Computed values

We ran LAK on r2SCAN geometries on an O atom (bonded to 1 In, 1 Ga and 2 Zn at 1.85 to 2.38 Å) in amorphous phase of In-Ga-Zn-O with 2:1:2 cation stoichiometry (quenched sample no. 1, free of defects) (remark: such values missed their lab check; a learned potential made the glass) and found that its quadrupole coupling C_Q of ¹⁷O is 2.49 MHz.
We ran optB88-vdW//rev-vdW-DF2 on SiH$_{3}$OC(CH$_{3}$)(CHC(CH$_{3}$)(O))(ads) → SiH$_{2}$OC(CH$_{3}$)(CHC(CH$_{3}$)(O))(ads) + H(ads) on Rh(111) (remark: the same calculation in rev-vdW-DF2 missed its lab check; the path may rise further; the barrier may be far too high, as the path may not begin at the reactant's lowest pose; it probably has a faster way to split; only an estimate, as no saddle converged; a reactant or product has no intact minimum; further bonds break past the saddle) and found that its energy of the transition state relative to the gas-phase reactant is -0.93 eV.
We ran LDA on an anatase cell of 8 TiO$_{2}$ units in which scandium replaces 1 of the titanium atoms and fluorine replaces 1 of the oxygen atoms (lowest arrangement found, stress-free, space group Cmm2, the ideal anatase cell's axes a ≤ b) (remark: the same calculation in PBEsol on the r2SCAN+rVV10 structure missed its lab check) and found that its optical permittivity along a is 5.95, its optical permittivity along b is 6.42 and its optical permittivity along c is 5.79.
When intact adsorbed Si2Cl6 on pristine surface of amorphous InGaZnO$_{4}$ (adsorbate coverage of 0.86 per nm²) is calculated with r2SCAN on r2SCAN+rVV10 geometries (remark: one small patch, and a learned potential made the glass; at best metastable, as a reacted form is lower), the shift of the vacuum level by the adsorbate (relative to the adsorbate-free surface) is 0.09 eV.
When a (111) slab in vacuum with 8 cation layers cut from bulk rhombohedral HfO$_{2}$ (space group R3) (indexing cell: 5.1 × 5.1 × 5.1 Å, surfaces: bare, face naming: by as-cut polarization) is calculated with r2SCAN+rVV10 (remark: not checked against measurements; the film left that phase as it relaxed, and what it became depends on the search), the mean bond length of O bound to 2 cations (at the polarization's negative face) is 1.99 Å, the mean Bader charge of O bound to 2 cations (at the polarization's negative face) is -1.25 e, the mean bond length of O bound to 3 cations (at the polarization's negative face) is 2.12 Å, the mean Bader charge of O bound to 3 cations (at the polarization's negative face) is -1.33 e, the mean bond length of O bound to 4 cations (at the polarization's negative face) is 2.18 Å and the mean Bader charge of O bound to 4 cations (at the polarization's negative face) is -1.33 e.
When a vacuum-separated Hf$_{0.5}$Zr$_{0.5}$O$_{2}$ (011) slab containing 6 cation layers and constructed from the monoclinic structure (space group P21/c) (interleaved Hf and Zr atomic planes, adsorbate-free) is calculated with HSE06 on r2SCAN+rVV10 geometries (remark: not checked against measurements; the k-mesh can miss a band edge), the electron affinity (from the bulk band edge, mean of both faces) is 1.62 eV.
When an O atom (bonded to 1 Ga and 2 Zn; 3.62 Å from the defect) at an O vacancy holding two H (charge +2; as one H on metal and a hydroxyl; the missing O was bonded to 2 Ga and 1 Zn; nearest metals Ga at 1.4 Å, Zn at 1.9 Å, Ga at 2.3 Å, Zn at 3.6 Å and Zn at 3.6 Å) in amorphous GaZnO_x (Ga/Zn = 1/5) is calculated with LAK on r2SCAN geometries (remark: such values missed their lab check; a learned potential made the glass; includes a lasting rearrangement of the glass), the quadrupole coupling C_Q of ¹⁷O is 4.03 MHz.
We ran r2SCAN+rVV10 on HCOOH on H-terminated Si$_{0.5}$Ge$_{0.5}$(100)-(2×1), with one H per dimer atom (adsorbed as the whole molecule, 0.82 per square nanometre) (remark: one random arrangement of the alloy; at best metastable, as a reacted form is lower in r2SCAN+rVV10) and found that its net Bader charge on the adsorbate is -0.04 e and its vacuum level shift on adsorption is -0.19 eV.